Simulation summary

In2Ga2PSb3 (space group P3m1)
functional: PBEsol
shear modulus (Hill average): 25.85 GPa
Young's modulus (Hill average): 66.36 GPa
elastic constant C11: 87.16 GPa
elastic constant C12: 36.81 GPa
elastic constant C13: 25.75 GPa
elastic constant C33: 109.0 GPa

monoclinic Rb2P2MnS6 (space group P21/c), (010) face, 18.3 Å thick layer
functional: PBEsol
electron affinity: 3.07 eV